Calculated properties

Compound & Space group & Case & Theory & Surface energy γ [J/m2] \\
\hline
Gd3InO6 & R-3 & (0001) surface & DFT (r2SCAN) & 1.3 \\